First-principles data

crystal; symmetry; case; functional; remark; substitutional energy [eV]
In4PAs2Sb; I-42m; Zn substituting for In, 1 in 16; DFT-r2SCAN; -; 0.70
monoclinic CaGe₂O₅; -; Nb at the Ge position (NbGe) (6-fold site), 1 in 8; DFT-r2SCAN; -; -2.58
SnGe₂As₄; P-42m, No. 111; Ga at the Sn position (GaSn), 1 in 4; DFT-PBEsol; -; 0.06
Co₃Ti₂Sc; P4/mmm, No. 123; Fe at the Co position (FeCo) (13-fold site), 1 in 12; DFT-r2SCAN; doubtful; 0.63
ZnTa2N4; I41/amd; Ga substituting for Zn, 1 in 4; MACE-MPA-0 (machine-learned potential); -; -0.57
Y2Si2O7; P21/m; H substituting for O (site 5 of 5), 1 in 28; DFT-r2SCAN; -; 6.90
Li₄TeO₅; P-1, No. 2; N at the O position (NO) (site 5 of 5), 1 in 20; r2SCAN+rVV10; -; 5.16
Hf₃CaN₄; P6₃/mmc, No. 194; Cd at the Ca position (CdCa), 1 in 6; DFT-PBEsol; -; 3.47
In₃AgIr₂Y₃; P31m, No. 157; Pd at the Ir position (PdIr), 1 in 6; DFT-r2SCAN; -; -0.45
A15 V3Au; Pm-3n; Re substituting for V, 1 in 24; DFT (LDA); doubtful: it includes the strain energy of another functional's geometry; 0.43
Sr9In3O2; P-3m1; Ba substituting for Sr (12-fold site), 1 in 18; rev-vdW-DF2; doubtful: it includes the strain energy of another functional's geometry; 0.12
delafossite ScCuO2; R-3m; boron replacing copper, substituted fraction x = 1/13; r2SCAN+D3(BJ)-ATM; doubtful; 3.12
Mg3Ni5O8; R-3m; Cr substituting for Ni (site 1 of 3), 1 in 10; DFT-PBEsol; "not the ground state; doubtful: the cells may be in different spin or electronic states, so their differences needn't come from the stated change"; -1.07
Cr₂Ta; Fd-3m, No. 227; Fe at the Ta position (FeTa), 1 in 8; MACE-MPA-0 (machine-learned potential); -; 1.26
NaBC; P-6m2, No. 187; Ga at the B position (GaB), 1 in 12; DFT-r2SCAN; doubtful; 2.66
orthorhombic tungsten diphosphide; -; Al at the W position (AlW), 1 in 12; DFT-PBEsol; -; 2.09